[AMSET without the carriers' screening of phonons (r2SCAN's bands fitted to HSE06's, with spin-orbit coupling)] InMgCuTe3 (space group C2221), temperature: 600, bands: hse06, carriers: holes, doping: 19: Seebeck coefficient with 10¹⁹ holes per cm³ at 600 K by AMSET = 380 μV/K, peak power factor with holes at 600 K by AMSET = 15.7 μW/(cm K²), peak power factor with holes at 600 K by AMSET along the best axis = 17.4 μW/(cm K²), ratio of the best axis's peak power factor with holes at 600 K by AMSET to the worst axis's at that doping = 1.4, peak figure of merit with holes at 600 K for an assumed lattice = 0.67
[AMSET without the carriers' screening of phonons (r2SCAN's bands fitted to HSE06's, with spin-orbit coupling)] ScY3O6 (space group R-3): Seebeck coefficient with 10¹⁹ holes per cm³ at 600 K by AMSET = 610 μV/K, rate at which polar phonons scatter holes in the pure crystal at 600 K = 256.7 per ps, share of polar phonons in the pure crystal's scattering of holes at 600 K = 78 %, conductivity with 10¹⁹ holes per cm³ at 600 K by AMSET = 1 S/cm
[AMSET without the carriers' screening of phonons (r2SCAN's bands fitted to HSE06's, with spin-orbit coupling)] BiSiTe3 (space group P-31m): Seebeck coefficient with 10¹⁹ holes per cm³ at 600 K by AMSET = 310 μV/K, rate at which polar phonons scatter holes in the pure crystal at 600 K = 127.2 per ps, share of polar phonons in the pure crystal's scattering of holes at 600 K = 92 %, conductivity with 10¹⁹ holes per cm³ at 600 K by AMSET = 37 S/cm
[AMSET without the carriers' screening of phonons (r2SCAN's bands fitted to HSE06's, with spin-orbit coupling)] Bi2SeS2 (space group R-3m): Seebeck coefficient with 10¹⁹ holes per cm³ at 600 K by AMSET = 410 μV/K, rate at which polar phonons scatter holes in the pure crystal at 600 K = 200.5 per ps, share of polar phonons in the pure crystal's scattering of holes at 600 K = 89 %, conductivity with 10¹⁹ holes per cm³ at 600 K by AMSET = 22 S/cm